DFT results

Pt6AuGa (P4/mmm)
functional: DFT-r2SCAN
lattice constant a: 3.948 Å
lattice constant c: 7.886 Å

TcCsCl6 (R-3m), Ba-on-Cs substitution, 1/4 substitution
functional: DFT-r2SCAN
lattice constant a: 6.637 Å
lattice constant c: 18.19 Å
mean distance from the doped site to its 12 nearest neighbours: 3.668 Å
change in volume per atom: -3.384 %

SnZnCu2O4 (Pmm2), Ga-on-Zn substitution, 1/4 substitution
functional: r²SCAN+D3(BJ)
lattice constant a: 5.410 Å
lattice constant b: 10.91 Å
lattice constant c: 4.051 Å
mean distance from the doped site to its 4 nearest neighbours: 1.885 Å
change in volume per atom: -0.828 %

TaTi4Ge3 (C2/c), As-on-Ge substitution (next to 2 Ge and 8 Ti), 1/12 substitution
functional: DFT-r2SCAN
lattice constant a: 11.25 Å
lattice constant b: 9.986 Å
lattice constant c: 5.172 Å
mean distance from the doped site to its 10 nearest neighbours: 2.654 Å
change in volume per atom: -0.069 %

In5NP4 (I-4), Si-on-P substitution, 1/16 substitution
functional: DFT-r2SCAN
lattice constant a: 9.029 Å
lattice constant c: 5.745 Å
mean distance from the doped site to its 4 nearest neighbours: 2.565 Å
change in volume per atom: 0.443 %

CuNiSr2 (P6_3/mmc)
functional: DFT-r2SCAN
lattice constant a: 4.195 Å
lattice constant c: 15.73 Å
density: 4.120 g/cm³
mean distance to the nearest neighbour: 2.774 Å
shortest distance between two atoms: 2.422 Å

VNbN2 (Imm2)
functional: DFT-PBEsol
lattice constant a: 2.846 Å
lattice constant b: 5.490 Å
lattice constant c: 4.903 Å
density: 7.451 g/cm³
mean distance to the nearest neighbour: 2.117 Å
shortest distance between two atoms: 2.115 Å

Hf3S2SeTe3 (Cm), Ta-on-Hf substitution (next to 2 S, 1 Se and 3 Te), 1/9 substitution
functional: r²SCAN+D3(BJ)
lattice constant a: 14.93 Å
lattice constant b: 3.774 Å
lattice constant c: 9.107 Å
mean distance from the doped site to its 6 nearest neighbours: 2.670 Å
change in volume per atom: -1.749 %

Cd2HgTe3, (100) film, about 14 Å thick ({11-20} on the underlying hexagonal axes)
functional: DFT-PBEsol
lattice constant a: 7.531 Å
lattice constant b: 7.942 Å
mean distance to the nearest neighbour: 2.777 Å
height between the outermost atoms: 11.94 Å

VTi3Hf2N6 (Pm), O-on-N substitution (next to 2 Hf, 2 Ti and 2 V), 1/12 substitution
functional: DFT-r2SCAN
lattice constant a: 4.357 Å
lattice constant b: 4.351 Å
lattice constant c: 6.892 Å
mean distance from the doped site to its 6 nearest neighbours: 2.242 Å
change in volume per atom: 0.295 %

ZrSe2 (P63/mmc), P substituting for Se (site 2 of 2), 1 in 24
functional: r²SCAN+D3(BJ)
lattice constant a: 3.757 Å
lattice constant c: 24.99 Å
mean distance from the doped site to its 3 nearest neighbours: 2.511 Å
change in volume per atom: 0.593 %

Zn3Cu2 (Fdd2)
functional: DFT-r2SCAN
lattice constant a: 8.717 Å
lattice constant b: 12.37 Å
lattice constant c: 4.745 Å
density: 8.393 g/cm³
mean distance to the nearest neighbour: 2.503 Å
shortest distance between two atoms: 2.495 Å